Calculations on ordered Fe₃Al₂.₅Ga₁.₅ (space group Pm) with DFT (r2SCAN) (remark: doubtful) yield a formation energy of -0.10 eV per atom.

With hybrid DFT (HSE06), we obtain for AlAgMg₂Te₄ (space group I-42m) a formation energy of -0.76 eV per atom.

With DFT (PBEsol), we obtain for SnIn2Se2Te2 (space group Imm2) a formation energy of -0.26 eV per atom.

With DFT (r2SCAN), we obtain for CrTiHf₂N₄ (space group Imma) a formation energy of -1.64 eV per atom.

Calculations on Zn₄AgBa₅ (space group P4/mmm) with hybrid DFT (HSE06) yield a formation energy of -0.16 eV per atom.

Calculations on MoRu3Co2 (space group P-6m2) with DFT (PBEsol) yield a formation energy of 0.15 eV per atom.

Calculations on NbHf₃C₂N₂ (space group R3m) with r²SCAN+D3(BJ)+SOC (remark: doubtful: it includes the strain energy of another functional's geometry) yield a formation energy of -1.44 eV per atom.

With GAM, we obtain for ordered Cd₀.₂₅Zn₀.₇₅Se₀.₇₅Te₀.₂₅ (space group Ima2) a formation energy of -0.46 eV per atom.

With hybrid DFT (HSE06), we obtain for InNi₂ (space group P-3m1) (remark: doubtful: it includes the strain energy of another functional's geometry) a formation energy of -0.09 eV per atom.

With PET-OMat-S (machine-learned potential), we obtain for SnAg₂S₂Te (space group Imm2) a formation energy of -0.21 eV per atom.

Calculations on PtSc₆Se₂ (space group P-62m) with DFT (PBEsol) yield a formation energy of -1.03 eV per atom.

With OFR2, we obtain for ordered LaAl₀.₇₅In₀.₂₅ (space group C2/m) (remark: doubtful: it includes the strain energy of another functional's geometry) a formation energy of -0.49 eV per atom.

Calculations on IrNi2Cu2Al5 (space group P4mm) with optB88-vdW (remark: doubtful: it includes the strain energy of another functional's geometry) yield a formation energy of -0.52 eV per atom.

Calculations on In₆PAs₅ (space group R3) with DFT (PBEsol) yield a formation energy of -0.19 eV per atom.

With DFT (PBEsol), we obtain for eta-Sn₄Au (space group Ccce) (Aea2 (Aba2) before optimization) a formation energy of -0.13 eV per atom. In experiments on Sn4Au (η, PtSn4 type, Aea2), the formation enthalpy is -39.5 kJ/mol.

Calculations on LuSe₂ (space group Pma2) with DFT (PBEsol) yield a formation energy of -1.49 eV per atom.

With DFT-LDA, we obtain for GeSeTe (space group P3m1) (remark: doubtful: it includes the strain energy of another functional's geometry) a formation energy of -0.03 eV per atom.

With TPSS, we obtain for ordered Sn₀.₁Ge₀.₃Si₀.₆ (space group I-4m2) a formation energy of 0.09 eV per atom.

Calculations on NiFe₄ (space group I4/m) with SevenNet-l3i5 (machine-learned potential) yield a formation energy of -0.03 eV per atom.

With PET-OMAD-S (machine-learned potential), we obtain for Ga5Al3P8 (space group Amm2) a formation energy of -0.46 eV per atom.

Calculations on Au2CdZn (space group I4/mmm) with MS1 (remark: doubtful: it relaxed to a cell whose proportions differ from the given one's by over 8%) yield a formation energy of -0.17 eV per atom.

Calculations on MnRu8Pt2Pd (space group Amm2) with MACE-MPA-0 (machine-learned potential) (remark: not the ground state) yield a formation energy of 0.08 eV per atom.

Calculations on Bi₂NiSc (space group P4/nmm) with hybrid DFT (HSE06) (remark: doubtful: it includes the strain energy of another functional's geometry) yield a formation energy of -0.42 eV per atom.

Calculations on Cd₂CaK₂Te₄ (space group C2/m) with DFT (PBEsol) yield a formation energy of -0.91 eV per atom.

With DFT (PBEsol), we obtain for HgPbSe₂ (space group P3m1) a formation energy of -0.32 eV per atom.

Calculations on PbNiRhPrSb (space group P4/nmm) with DFT (PBEsol) yield a formation energy of -0.54 eV per atom.

With DFT (r2SCAN), we obtain for MgPbSSe (space group R3m) (ordering with R3m symmetry, 25% of pairs unlike) a formation energy of -1.06 eV per atom.

With PET-MAD-S 1.6 (machine-learned potential), we obtain for PbSi₅Se₈ (space group C2/m) (remark: doubtful: it includes the strain energy of another functional's geometry) a formation energy of -0.15 eV per atom.

Calculations on Ru₃VTa₂ (space group P6₃/mmc) with AM05 (remark: doubtful: it includes the strain energy of another functional's geometry) yield a formation energy of -0.22 eV per atom.

With DFT (PBEsol), we obtain for Bi₂AuCuSr₄ (space group P4/mmm) a formation energy of -0.66 eV per atom.

With hybrid DFT (HSE06), we obtain for IrCo₃Cu₄Te₈ (space group R-3m) (remark: doubtful: it includes the strain energy of another functional's geometry) a formation energy of -0.13 eV per atom.

With revTPSS, we obtain for HfAc₂N₂S₂ (space group I4/mmm) a formation energy of -2.00 eV per atom.